DFT results

compound  symmetry  case  functional  result
Nb2VAu2  I4/mmm  neutral antisite Nb on the vanadium sublattice, simulation box of 25 atoms  HSE06  electronic DOS in a window of about ±0.4 eV centered on the Fermi energy 0.530 states/eV per atom
Ca4PdAu2Ag  R-3m  -  r2SCAN+D3(BJ)+SOC  electronic DOS in a window of about ±0.4 eV centered on the Fermi energy 0.528 states/eV per atom
TiBiAl2O6  R3  neutral Ti vacancy, simulation box of 40 atoms  r2SCAN  electronic DOS in a window of about ±0.4 eV centered on the Fermi energy 0.000 states/eV per atom; net spin magnetisation per cell 0.000 μB; maximum spin magnetic moment on a single atom 0.000 μB
TaMoCo5Pt  Amm2  Hf on the Ta site, 1-in-4 replacement  r2SCAN  electronic DOS in a window of about ±0.4 eV centered on the Fermi energy 0.698 states/eV per atom; DOS spin polarization near EF -21.33 %; net spin magnetisation per cell 16.2 μB; maximum spin magnetic moment on a single atom 1.207 μB